DFT results

rhombohedral HgCd5SSe5 in R3, neutral Se-site vacancy (VSe) (site 3 of 3), 24-atom cell by DFT-HSE06 → calculated width of the largest electronic gap close to EF 1.339 eV, calculated energy separation between the highest filled and lowest empty states 1.339 eV
orthorhombic silver tetraiodozincate in Pmn21, substitutional Ga on the Zn site (GaZn), 1 in 4 by DFT-HSE06 → calculated width of the largest electronic gap close to EF 1.399 eV, calculated energy separation between the highest filled and lowest empty states 0.793 eV, net spin magnetic moment per cell 1 Bohr magnetons, largest single-site spin moment (m_max) 0.288 Bohr magnetons
Cs3RbTe2 in P-4m2 by N12-SX → calculated width of the largest electronic gap close to EF 2.555 eV, calculated energy separation between the highest filled and lowest empty states 2.555 eV
CdI2-type SiS2 in P-3m1, Rh substituting for Si, 1 in 9 by DFT-PBEsol → calculated width of the largest electronic gap close to EF 1.406 eV, calculated energy separation between the highest filled and lowest empty states 0.000 eV
LaInO3 in P63/mmc, Sr substituting for La, 1 in 6 by DFT-HSE06 (remark: doubtful: the k-mesh, or the interpolation on it, may be too coarse) → calculated width of the largest electronic gap close to EF 3.368 eV, calculated energy separation between the highest filled and lowest empty states 0.109 eV
triclinic Al3Ga2In2Sb7 in P1, neutral In-site vacancy (VIn) (site 1 of 2), 28-atom cell by HSE03 → calculated width of the largest electronic gap close to EF 0.749 eV, calculated energy separation between the highest filled and lowest empty states 0.000 eV
Tl2CrFeF6 in I4/mmm by MS1 → calculated width of the largest electronic gap close to EF 0.702 eV, calculated energy separation between the highest filled and lowest empty states 0.702 eV
AlTiTaO6 in P42nm, neutral Al vacancy, 36-atom cell by DFT-HSE06 → calculated width of the largest electronic gap close to EF 2.884 eV, calculated energy separation between the highest filled and lowest empty states 0.256 eV, net spin magnetic moment per cell 3 Bohr magnetons, largest single-site spin moment (m_max) 0.517 Bohr magnetons
orthorhombic Bi2Ca2O7 in Imma, substitutional Ge on the Bi site (GeBi) (site 2 of 2), 1 in 8 by DFT-HSE06 → calculated width of the largest electronic gap close to EF 1.145 eV, calculated energy separation between the highest filled and lowest empty states 0.729 eV, net spin magnetic moment per cell 1 Bohr magnetons, largest single-site spin moment (m_max) 0.234 Bohr magnetons
tetragonal Zn3BeS4 in I-42m, substitutional Hg on the Zn site (HgZn) (site 1 of 2), 1 in 15 by DFT-r2SCAN → calculated width of the largest electronic gap close to EF 2.993 eV, calculated energy separation between the highest filled and lowest empty states 2.993 eV
tetragonal Zn4SSeTe2 in I-4 by DFT-PBEsol → calculated width of the largest electronic gap close to EF 1.290 eV, calculated energy separation between the highest filled and lowest empty states 1.290 eV
CsAgO in I4/mmm by DFT-r2SCAN → calculated width of the largest electronic gap close to EF 1.857 eV, calculated energy separation between the highest filled and lowest empty states 1.857 eV
monoclinic Sn3Ba2S8 in C2/m, neutral S-site vacancy (VS) (site 1 of 3), 26-atom cell by DFT-HSE06 → calculated width of the largest electronic gap close to EF 1.445 eV, calculated energy separation between the highest filled and lowest empty states 1.445 eV
monoclinic CsC2N5 in C2/c, substitutional B on the C site (BC) (2-fold site), 1 in 8 by DFT-r2SCAN → calculated width of the largest electronic gap close to EF 3.339 eV, calculated energy separation between the highest filled and lowest empty states 1.252 eV
Sn2PO4Cl in Ama2, S substituting for O (site 3 of 3), 1 in 24 by DFT-HSE06 → calculated width of the largest electronic gap close to EF 3.894 eV, calculated energy separation between the highest filled and lowest empty states 3.894 eV
rorisite (CaFCl), neutral Cl-site vacancy (VCl), 48-atom cell by DFT-PBEsol → calculated width of the largest electronic gap close to EF 4.402 eV, calculated energy separation between the highest filled and lowest empty states 0.853 eV
trigonal Pd2ZrO6 in P-31m, substitutional Ir on the Pd site (IrPd), 1 in 6 by DFT-r2SCAN → calculated width of the largest electronic gap close to EF 0.294 eV, calculated energy separation between the highest filled and lowest empty states 0.276 eV
monoclinic In3Sc2Y2N7 in C2/m, neutral Sc-site vacancy (VSc), 42-atom cell by DFT-HSE06 (remark: doubtful: the moment doesn't fit the electron count, so bands are partly filled on this k-mesh) → calculated width of the largest electronic gap close to EF 1.624 eV, calculated energy separation between the highest filled and lowest empty states 0.000 eV, net spin magnetic moment per cell 2.5 Bohr magnetons, largest single-site spin moment (m_max) 0.450 Bohr magnetons
Ag2HgSiSe3Te in Cm, Br substituting for Se (site 2 of 2), 1 in 12 by DFT-HSE06 → calculated width of the largest electronic gap close to EF 0.690 eV, calculated energy separation between the highest filled and lowest empty states 0.000 eV
monoclinic AlTi2BaO6 in Cm, neutral Ti-site vacancy (VTi) (5-fold site), 30-atom cell by DFT-HSE06 → calculated width of the largest electronic gap close to EF 1.977 eV, calculated energy separation between the highest filled and lowest empty states 1.102 eV, net spin magnetic moment per cell 1 Bohr magnetons, largest single-site spin moment (m_max) 0.435 Bohr magnetons
monoclinic RuLi3O4 in P2/c, substitutional Cl on the O site (ClO) (next to 5 Li and 1 Ru), 1 in 16 by r2SCANh → calculated width of the largest electronic gap close to EF 1.667 eV, calculated energy separation between the highest filled and lowest empty states 1.667 eV, net spin magnetic moment per cell 1 Bohr magnetons, largest single-site spin moment (m_max) 2.046 Bohr magnetons
tetragonal Bi3Mg4Cs in P4/mmm, neutral Bi-site vacancy (VBi) (4-fold site), 32-atom cell by r2SCAN+rVV10 → calculated width of the largest electronic gap close to EF 0.499 eV, calculated energy separation between the highest filled and lowest empty states 0.000 eV
hexagonal HgRb6S4 in P63mc, substitutional Au on the Hg site (AuHg), 1 in 4 by PBE0-1/3 (remark: doubtful) → calculated width of the largest electronic gap close to EF 1.989 eV
tetragonal potassium niobate in P4mm by DFT-HSE06 → calculated width of the largest electronic gap close to EF 2.954 eV, calculated energy separation between the highest filled and lowest empty states 2.954 eV